With DD-r2SCAN, we obtain for Ge on Si's site next to N on Si's site in diamond cubic Si (Fd-3m) (in its lowest form at each charge) a lowest of the three principal elastic dipole components, charge -1, Fermi level pinned to the VBM (positive = lattice dilation) of -19.3 eV, a P_2 (principal elastic dipole components ordered P_1 ≤ P_2 ≤ P_3, positive = expansive), q = -1, E_F = E_VBM of -19.3 eV and a highest principal component of the elastic dipole tensor, P_max (charge state -1, Fermi level at the valence band maximum, positive for expansion of the host) of 2.0 eV.
With DD-r2SCAN, we obtain for La at the Zr position (La_Zr) in HfZrO₄ (Pc, #7) (atomically ordered alloy, global-minimum geometry for each charge state q) (remark: not checked against measurements) a lowest of the three principal elastic dipole components, charge -1, Fermi level pinned to the VBM (positive = lattice dilation) of 15.0 eV, a P_2 (principal elastic dipole components ordered P_1 ≤ P_2 ≤ P_3, positive = expansive), q = -1, E_F = E_VBM of 19.0 eV and a highest principal component of the elastic dipole tensor, P_max (charge state -1, Fermi level at the valence band maximum, positive for expansion of the host) of 25.3 eV.
Calculations on an interstitial H atom neighboring an interstitial H atom (Hᵢ–Hᵢ) in m-HfO₂ (most favourable atomic arrangement for each defect charge) with r2SCAN (remark: the pair may not be bound; not checked against measurements) yield a lowest of the three principal elastic dipole components, charge +2, Fermi level pinned to the VBM (positive = lattice dilation) of -3.9 eV, a P_2 (principal elastic dipole components ordered P_1 ≤ P_2 ≤ P_3, positive = expansive), q = +2, E_F = E_VBM of 1.5 eV and a highest principal component of the elastic dipole tensor, P_max (charge state +2, Fermi level at the valence band maximum, positive for expansion of the host) of 11.5 eV.
Calculations on O at the C position neighboring an interstitial O atom (O_C–Oᵢ) in 4H-SiC (most favourable atomic arrangement for each defect charge) with HSE06 (remark: not checked against measurements) yield a lowest of the three principal elastic dipole components, charge +2, Fermi level pinned to the VBM (positive = lattice dilation) of -9.9 eV, a P_2 (principal elastic dipole components ordered P_1 ≤ P_2 ≤ P_3, positive = expansive), q = +2, E_F = E_VBM of 7.5 eV and a highest principal component of the elastic dipole tensor, P_max (charge state +2, Fermi level at the valence band maximum, positive for expansion of the host) of 40.0 eV.
With r2SCAN, we obtain for a Ga monovacancy neighboring an interstitial H atom (V_Ga–Hᵢ) in alpha-GaN (most favourable atomic arrangement for each defect charge) (remark: not checked against measurements) a lowest of the three principal elastic dipole components, charge -1, Fermi level pinned to the VBM (positive = lattice dilation) of -0.6 eV, a P_2 (principal elastic dipole components ordered P_1 ≤ P_2 ≤ P_3, positive = expansive), q = -1, E_F = E_VBM of 1.0 eV and a highest principal component of the elastic dipole tensor, P_max (charge state -1, Fermi level at the valence band maximum, positive for expansion of the host) of 5.0 eV.